Computed values

When the cell's unreacted O-H bonds (1, held in place) around the step O-H* + MoO2Cl2 → O-MoO2Cl* + HCl on OH/H-terminated Ge(100)-(2×1) (one of each per dimer, all OH on the same side of the dimer row) (1.3 nm² cell) is calculated with PBEsol Born charges (remark: not checked against measurements; rough, from few k-points), the integrated molar absorption coefficient summed over their IR stretching bands (before the step, field normal to the surface) is 13 km/mol.
When the cell's unreacted C-H bonds (15, held in place) around the step C-H* + HfCl4 → C-HfCl3* + HCl on diamond(111), with one H on each top C atom (0.9 nm² cell) is calculated with PBEsol Born charges (remark: not checked against measurements; rough, from few k-points), the integrated molar absorption coefficient summed over their IR stretching bands (before the step, field normal to the surface) is 192 km/mol.
We ran PBEsol Born charges on the cell's unreacted Si-H bonds (14, held in place) around the step Cl* + H* → HCl(g) (with one atom from each of two neighbouring top atoms that aren't dimerised (GeH-Cl and GeH-H); each site atom also has an outer H) on otherwise H-covered Si(001)-2×1 (2.4 nm² cell) (remark: not checked against measurements; rough, from few k-points) and found that its integrated molar absorption coefficient summed over their IR stretching bands (before the step, field normal to the surface) is 160 km/mol.
We ran PBEsol Born charges on the cell's unreacted O-H bonds (4, held in place) around the step O-HfCl3* + NH3 → O-HfCl2(NH2)* + HCl (earlier: HfCl4 binds at O-H and loses Cl as HCl) on (101)-oriented alpha-cristobalite SiO2 with 4.9 Q3 Si-OH surface sites per nm² (1.6 nm² cell) (remark: not checked against measurements; the product may have lower forms; rough, from few k-points) and found that its total infrared stretching intensity after the reaction step, polarised perpendicular to the surface is 103 km/mol.